Simulation summary

Formula & Case & Method & Remark & Result \\
\hline
bare Cu2O(111) & O atom (in C11H19O2; bonded to C, and to Cu of the surface; one of 2 alike) of reacted 2,2,6,6-tetramethyl-3,5-heptanedione (enol) (split into C11H19O2 (on Cu) and H (on O)), coverage 0.81 per nm² & PBEsol ΔSCF on r2SCAN+rVV10 geometries & its lab check passed, but had no case like this; another termination may be more stable; the surface is metastable, as it has a lower form; includes a rearrangement of the slab; other products may be lower; less sure, as electrons probably drifted into a level that the hole pulls down & O 1s BE (vs. E$_{vac}$ of the adsorbate-free surface, one-point calibration to experiment) 536.92 eV; ΔBE(O 1s) vs. the substrate peak 0.91 eV \\
gas-phase dissociation CoCp(PMe3) → Co(PMe3) + Cp & - & PBE0-D3(BJ)//ωB97X-D3(BJ) & not checked against measurements; a ground state's spin is unsure & bond dissociation energy at 0 K 3.91 eV \\